{"compound": "Co3MoTaSi", "space_group": "R3m, No. 160", "method": "r2SCAN meta-GGA", "energy of formation [eV/atom]": -0.29}
{"compound": "GaFe2MnHf2", "space_group": "Cmcm, No. 63", "method": "r2SCAN meta-GGA", "net moment [μB/atom]": 0.00}
{"compound": "Cr2BiAgO6", "space_group": "R3, No. 146", "method": "r2SCAN meta-GGA", "volume [Å³/atom]": 11.0}
{"compound": "Ta3Hf2C5", "space_group": "I4/mmm, No. 139", "method": "r2SCAN meta-GGA", "bulk modulus [GPa]": 302}